Crystal, Space group, Method, Result
VF2, P42/mnm, hybrid DFT (HSE06), highest V on-site moment magnitude within atom-centered spheres 2.28 μB
IrI2Cl, C2/m, r2SCAN+rVV10, Ir 5d electron count per atom (filled states) 7.7; occupied Ir 5d band center relative to the valence band maximum -2.54 eV; I 5p electron count per atom (filled states) 5.0; occupied I 5p band center relative to the valence band maximum -2.94 eV; Cl 3p electron count per atom (filled states) 5.3; occupied Cl 3p band center relative to the valence band maximum -4.08 eV